First-principles data

Formula	Symmetry	Method	Theoretical E_gap [eV]
TaV2S6	R-3, no. 148	rVV10+SOC	0.00